| Crystal | System | Method | Result |
|---|---|---|---|
| gaseous [GaH2(OtBu)]2 | - | PBE0-D3(BJ) | Ga-H bond length (central atom to ligand) 1.553 Å; Ga-O bond length (central atom to ligand) 1.941 Å; partial charge on the central Ga from IAO population analysis 0.65 e; net atomic charge of the central gallium atom by Bader partitioning 1.47 e; r(M···M) between the two central atoms 2.977 Å |
| gaseous [GaH2(OEt)]2 | - | PBE0-D3(BJ) | Ga-H bond length (central atom to ligand) 1.551 Å; Ga-O bond length (central atom to ligand) 1.948 Å; partial charge on the central Ga from IAO population analysis 0.68 e; net atomic charge of the central gallium atom by Bader partitioning 1.46 e; r(M···M) between the two central atoms 2.939 Å |
| gaseous GaH2(NHMe) | - | PBE0-D3(BJ) | Ga-H bond length (central atom to ligand) 1.545 Å; Ga-N bond length (central atom to ligand) 1.805 Å; partial charge on the central Ga from IAO population analysis 0.60 e; net atomic charge of the central gallium atom by Bader partitioning 1.30 e |
| gaseous GaH3(NHMe2) | name: (dimethylamine)trihydridogallium | ωB97X-D3(BJ) | Ga–H distance (center to ligand) 1.584 Å; distance between the gallium and nitrogen atoms 2.122 Å; H–Ga–H angle 118 °; smallest angle subtended at gallium by its hydrogen and nitrogen neighbours 98 °; largest H–Ga–N bond angle 99 ° |
| gaseous GaHBr2⁺ | doublet, cation of: dibromohydridogallium | ωB97X-D3(BJ) | distance between the gallium and hydrogen atoms 1.520 Å; Ga–Br distance (center to ligand) 2.308 Å; Br–Ga–Br angle 79 °; angle Br-Ga-H 141 ° |
| gaseous GaH3(OMe2) | - | PBE0-D3(BJ) | Ga-H bond length (central atom to ligand) 1.561 Å; Ga-O bond length (central atom to ligand) 2.146 Å; partial charge on the central Ga from IAO population analysis 0.35 e; net atomic charge of the central gallium atom by Bader partitioning 1.23 e |
| gaseous GaH2(iPr) | - | PBE0-D3(BJ) | Ga-H bond length (central atom to ligand) 1.562 Å; Ga-C bond length (central atom to ligand) 1.974 Å; partial charge on the central Ga from IAO population analysis 0.59 e; net atomic charge of the central gallium atom by Bader partitioning 1.20 e |
| gaseous GaHI2 | - | PBE0-D3(BJ) | Ga-H bond length (central atom to ligand) 1.539 Å; Ga-I bond length (central atom to ligand) 2.469 Å; partial charge on the central Ga from IAO population analysis 0.38 e; net atomic charge of the central gallium atom by Bader partitioning 1.13 e |